Calculated properties

With r2SCAN, we obtain for 99Ru Mössbauer spectroscopy of tetragonal La1 Pd1 Ru1 Si2 (space group No. 119) an isomer shift (IS) at the Ru site relative to Ru metal of -0.37 mm/s, an electric quadrupole interaction parameter eQV_zz for ruthenium of -0.40 mm/s, a principal EFG component Vzz at the Ru site of -5.22 ×10²¹ V/m² and an electric field gradient asymmetry η at the ruthenium nucleus of 0.00. With r2SCAN, we obtain for 99Ru Mössbauer spectroscopy of orthorhombic Ir1 Ru1 V2 (space group No. 71) an isomer shift (IS) at the Ru site relative to Ru metal of 0.01 mm/s, an electric quadrupole interaction parameter eQV_zz for ruthenium of 0.15 mm/s, a principal EFG component Vzz at the Ru site of 1.92 ×10²¹ V/m² and an electric field gradient asymmetry η at the ruthenium nucleus of 0.90. With r2SCAN, we obtain for 99Ru Mössbauer spectroscopy of orthorhombic Al1 Mo2 Ru1 (space group No. 71) an isomer shift (IS) at the Ru site relative to Ru metal of -0.24 mm/s, an electric quadrupole interaction parameter eQV_zz for ruthenium of -0.51 mm/s, a principal EFG component Vzz at the Ru site of -6.62 ×10²¹ V/m² and an electric field gradient asymmetry η at the ruthenium nucleus of 0.77. With r2SCAN, we obtain for 99Ru Mössbauer spectroscopy of rhombohedral Pd2 Ru1 Sc4 Sn1 (space group No. 166) an isomer shift (IS) at the Ru site relative to Ru metal of 0.10 mm/s, an electric quadrupole interaction parameter eQV_zz for ruthenium of 0.34 mm/s, a principal EFG component Vzz at the Ru site of 4.34 ×10²¹ V/m² and an electric field gradient asymmetry η at the ruthenium nucleus of 0.00. Calculations on the 99Ru Mössbauer spectrum of MnRuGe4 (space group I4/mcm) with r2SCAN yield an isomer shift (IS) at the Ru site relative to Ru metal of -0.37 mm/s, an electric quadrupole interaction parameter eQV_zz for ruthenium of -0.03 mm/s, a principal EFG component Vzz at the Ru site of -0.33 ×10²¹ V/m² and an electric field gradient asymmetry η at the ruthenium nucleus of 0.00. Calculations on 99Ru Mössbauer spectroscopy of tetragonal Ce1 H1 Ru1 Si1 (space group No. 129) with r2SCAN yield an isomer shift (IS) at the Ru site relative to Ru metal of -0.26 mm/s, an electric quadrupole interaction parameter eQV_zz for ruthenium of 0.70 mm/s, a principal EFG component Vzz at the Ru site of 9.04 ×10²¹ V/m² and an electric field gradient asymmetry η at the ruthenium nucleus of 0.01. Calculations on the 99Ru Mössbauer spectrum of CeRu2CP (space group Cmcm) with r2SCAN yield an isomer shift (IS) at the Ru site relative to Ru metal of -0.27 mm/s, an electric quadrupole interaction parameter eQV_zz for ruthenium of 0.23 mm/s, a principal EFG component Vzz at the Ru site of 3.02 ×10²¹ V/m² and an electric field gradient asymmetry η at the ruthenium nucleus of 0.91. With r2SCAN, we obtain for 99Ru Mössbauer spectroscopy of tetragonal Ga4 Pt3 Ru1 Y2 (space group No. 115) an isomer shift (IS) at the Ru site relative to Ru metal of -0.44 mm/s, an electric quadrupole interaction parameter eQV_zz for ruthenium of 0.43 mm/s, a principal EFG component Vzz at the Ru site of 5.58 ×10²¹ V/m² and an electric field gradient asymmetry η at the ruthenium nucleus of 0.00.